* a free-standing (112) film of 8 cation layers cut from tetragonal (P42/nmc) HfO2, indexed on a 3.6 × 3.6 × 5.2 Å cell, with 1 HF taken up on each face per 36 Å² cell: r2SCAN+rVV10 (remark: not checked against measurements; it may have no barrier to the lower form; only metastable) surface relaxation of the metal-layer spacing d_2,3 compared with the bulk crystal (first layer outermost, mean of both surfaces) 4.4 %, surface relaxation of the metal-layer spacing d_3,4 compared with the bulk crystal (first layer outermost, mean of both surfaces) 0.0 %, surface relaxation of the metal-layer spacing d_4,5 compared with the bulk crystal (first layer outermost, mean of both surfaces) 1.0 %